DFT results

Task: estimate the LAK with a full core hole on r2SCAN geometries result for the O atom (of those within 4 Å) whose 1s level changes most at an O vacancy (charge 0) in amorphous Ga-Zn oxide (Ga:Zn = 5:1) (remark: such values missed their lab check; a learned potential made the glass; some sites include a lasting rearrangement of the glass).
Answer: ⟨ΔE_centroid⟩ (O K-edge XAS, same atom with defect minus without, mean over 32 sites) -0.09 eV, O K-edge absorption centroid shift relative to the same atom without the defect, minimum over 32 sites -0.68 eV, ΔE_centroid (O K-edge XAS, same atom with defect minus without, max over 32 sites) 0.34 eV, O K-edge XAS centroid shift std. dev. (1σ, 32 sites) 0.23 eV, averaged shift in the mean absorption energy of the O K edge relative to the same atom without the defect, 3 sites bonded to 2 Ga -0.41 eV and O K-edge absorption centroid shift relative to the same atom without the defect, averaged over the 14 sites coordinated by 2 Ga and 1 Zn -0.01 eV